uncovered (111) face of rhodium, reacted TiI4 (split into I3Ti (on Rh) and I (on Rh)), adsorbate coverage of 1.01 per nm²
functional: r²SCAN on r²SCAN+rVV10 geometries
remark: other products may be lower
adsorbate-modified work function: 4.30 eV

bare θ-TaN(0001), ending in Ta, reacted RuO4 (split into Ru (on Ta) and 4 × O (on Ta)), adsorbate coverage of 1.12 per nm²
functional: r²SCAN on r²SCAN+rVV10 geometries
remark: the surface is metastable, as it has a lower form; other products may be lower
adsorbate-modified work function: 4.63 eV

uncovered (111) face of palladium, intact adsorbed hexafluoroacetylacetone (enol), adsorbate coverage of 0.95 per nm²
functional: r²SCAN on r²SCAN+rVV10 geometries
adsorbate-modified work function: 5.47 eV

uncovered (110) face of tungsten, adsorbed product of the step TiCl3* → TiCl2* + Cl* (earlier: TiCl4 dissociates at its bond to Cl), adsorbate coverage of 0.88 per nm²
functional: r²SCAN on r²SCAN+rVV10 geometries
remark: the product may have lower forms
adsorbate-modified work function: 4.44 eV